Calculated properties

* amorphous InGaZnO4 of low density (5.24 g/cm³), Ga atom (bonded to 4 O at 1.81 to 1.90 Å), defect-free, quenched sample 6: r2SCAN with semicore states (remark: such values missed their lab check; a learned potential made the glass) ⁷¹Ga C_Q -16.7 MHz